Calculated properties

Within DD-RSH-CAM, Rh on Al's site in GaAl3P4 (P-43m) (an ordered alloy) (remark: a charge may not be stable) is found to have a highest stable charge of 2 e and a lowest stable charge of -2 e.

Within r²SCAN, Rh substituting for Ni in nickel monosilicide (No. 62) (element-rich limits at μ_i = μ_i(pure element) or where a vacancy formation energy reaches zero, other compounds neglected) (remark: not checked against measurements) is found to have a solution energy (Ni-rich, Rh from bulk Rh) of -0.68 eV and a solution energy (Si-rich, Rh from bulk Rh) of -1.63 eV.